Within PBEsol+SOC, Ni2PtF8 (C2/m, #12) (remark: not the ground state) is found to have a largest on-site spin moment of 1.656 μ_B and a largest single-atom μ_orb (magnitude) of 0.161 μ_B.

The (100) surface plane of LaCoGeN (P4/nmm, #129) (d_slab = 5.7 Å) was studied in HISS, where its largest on-site spin moment equals 1.920 μ_B.

An atomically thin sheet of MnS6F2 (C2/m, #12) (1-layer) was studied in LDA (remark: not the ground state), where its largest on-site spin moment equals 4.710 μ_B.

Mg2Co3CuO8 (R3m, #160) was studied in r2SCAN, where its largest on-site spin moment equals 0.569 μ_B.